Computed values

* amorphous InGaZnO4, O atom (bonded to 1 In and 3 Zn; 2.68 Å from the defect) at an O vacancy (charge +2; the missing O was bonded to 1 In and 3 Zn; nearest metals Zn at 2.0 Å, In at 2.2 Å, Zn at 2.4 Å, Zn at 2.7 Å and Zn at 3.3 Å): HSE06 on r²SCAN geometries (remark: such values missed their lab check; a learned potential made the glass; includes a lasting rearrangement of the glass) C_Q(¹⁷O) 3.06 MHz
* amorphous Ga2O3, O atom (bonded to 3 Ga at 1.87 to 1.97 Å) (the 3rd highest in coupling of 3 such), defect-free, quenched sample 2: LAK on r²SCAN geometries (remark: such values missed their lab check; a learned potential made the glass) C_Q(¹⁷O) 3.09 MHz
* amorphous In-Zn oxide (In:Zn = 1:3), O atom (bonded to 3 Zn; 2.87 Å from the defect) at an O vacancy (charge +2; the missing O was bonded to 4 Zn; nearest metals Zn at 2.4 Å, Zn at 2.5 Å, Zn at 2.6 Å, Zn at 2.6 Å and Zn at 3.3 Å): HSE06 on r²SCAN geometries (remark: such values missed their lab check; a learned potential made the glass; includes a lasting rearrangement of the glass) C_Q(¹⁷O) 4.40 MHz
* amorphous multicomponent oxide with In, Ga and Zn cations in a mole ratio of 2:2:1, O atom (bonded to 2 In and 1 Ga; 3.12 Å from the defect) at interstitial H (charge +1; as a hydroxyl; nearest metals Zn at 2.4 Å, Zn at 2.4 Å, In at 2.7 Å, In at 3.4 Å and Ga at 3.5 Å): LAK on r²SCAN geometries (remark: such values missed their lab check; a learned potential made the glass) C_Q(¹⁷O) 3.71 MHz
* amorphous multicomponent oxide with In, Ga and Zn cations in a mole ratio of 10:1:1, O atom (bonded to 3 In and 1 Zn at 2.00 to 2.41 Å), pristine, quenched model 3: LAK on r²SCAN geometries (remark: such values missed their lab check; a learned potential made the glass; the sign means little, as η is near 1) C_Q(¹⁷O) -1.26 MHz
* amorphous multicomponent oxide with In, Ga and Zn cations in a mole ratio of 1:3:2, O atom (bonded to 1 In, 1 Ga and 2 Zn; 2.45 Å from the defect) at an O vacancy holding one H (charge -1; as H on metal; the missing O was bonded to 3 Ga and 1 Zn; nearest metals Ga at 2.0 Å, Ga at 2.2 Å, Ga at 2.4 Å, Zn at 2.4 Å and Ga at 3.0 Å): HSE06 on r²SCAN geometries (remark: such values missed their lab check; a learned potential made the glass; it may ionize in a larger cell; metals trap two of the electrons, and in HSE06 such forms are almost never as stable as charge +1; includes a lasting rearrangement of the glass) C_Q(¹⁷O) 1.51 MHz
* In-Zn-O in the amorphous phase (In:Zn at. ratio 1:2), O atom (bonded to 4 Zn; 2.87 Å from the defect) at interstitial H (charge -1; as a hydroxyl; nearest metals Zn at 2.5 Å, Zn at 2.5 Å, Zn at 2.6 Å, Zn at 2.6 Å and In at 2.7 Å): LAK on r²SCAN geometries (remark: such values missed their lab check; a learned potential made the glass; it may ionize in a larger cell; metals trap two of the electrons, and in HSE06 such forms are almost never as stable as charge +1) C_Q(¹⁷O) -1.69 MHz
* amorphous In-Ga-Zn oxide (In:Ga:Zn = 1:3:6), O atom (bonded to 2 Ga and 1 Zn; 2.91 Å from the defect) at interstitial H (charge +1; as a hydroxyl; nearest metals Zn at 2.5 Å, Zn at 2.5 Å, In at 2.7 Å, Ga at 2.9 Å and Zn at 3.0 Å): r²SCAN (remark: such values missed their lab check; a learned potential made the glass; the structure isn't a minimum in HSE06) C_Q(¹⁷O) -4.70 MHz, η (EFG) 0.81
* amorphous In-Ga-Zn oxide (In:Ga:Zn = 5:1:3), O atom (bonded to 2 In and 1 Ga; to 2 In, 1 Ga and 1 Zn without the defect; 3.02 Å from the defect) at interstitial H (charge +1; as a hydroxyl; nearest metals Zn at 2.6 Å, In at 2.8 Å, Zn at 2.8 Å, In at 2.9 Å and Ga at 3.0 Å): HSE06 on r²SCAN geometries (remark: such values missed their lab check; a learned potential made the glass; includes a lasting rearrangement of the glass) C_Q(¹⁷O) 3.47 MHz
* amorphous multicomponent oxide with In, Ga and Zn cations in a mole ratio of 1:1:4, O atom (bonded to 1 In, 1 Ga and 2 Zn at 1.93 to 2.22 Å), pristine, quenched model 3: r²SCAN (remark: such values missed their lab check; a learned potential made the glass) C_Q(¹⁷O) -3.14 MHz, η (EFG) 0.33
* amorphous multicomponent oxide with In, Ga and Zn cations in a mole ratio of 4:1:1, O atom (bonded to 4 In at 2.08 to 2.50 Å), pristine, quenched model 2: r²SCAN (remark: such values missed their lab check; a learned potential made the glass) C_Q(¹⁷O) -2.54 MHz, η (EFG) 0.42
* amorphous In2O3, O atom (bonded to 4 In; 2.67 Å from the defect) at an O vacancy holding two H (charge +2; as one H on metal and a hydroxyl; the missing O was bonded to 4 In; nearest metals In at 1.9 Å, In at 2.2 Å, In at 2.3 Å, In at 2.5 Å and In at 3.7 Å): LAK on r²SCAN geometries (remark: such values missed their lab check; a learned potential made the glass) C_Q(¹⁷O) 2.90 MHz